Calculated properties

| compound | case | theory | remark | result |
|---|---|---|---|---|
| nitrogen substituting for oxygen near the interface of amorphous Al2O3 on amorphous InGa3Zn2O8 | at a depth of 1.2 Å in amorphous Al2O3 from interface 1, with 2 Al and 1 Ga nearest neighbors | HSE | one site in one model; shallow levels aren't counted; includes a wider rearrangement of the stack; a more oxidized form may be more stable; a charge that is stable in HSE06 wasn't tried in r2SCAN | stable charge state at the a-InGa3Zn2O8 VBM 5 e; stable defect charge for the Fermi level at the bottom of the conduction band of amorphous InGa3Zn2O8 -1 e |
| V_O–N complex near the a-HfO2/a-InGa3Zn2O8 interface | within non-crystalline HfO2, 2.0 Å from interface no. 1 | HSE | one site in one model; shallow levels aren't counted; the defect moves or rebonds away from this site; includes a wider rearrangement of the stack; a more oxidized form may be more stable | stable charge state at the a-InGa3Zn2O8 VBM 5 e |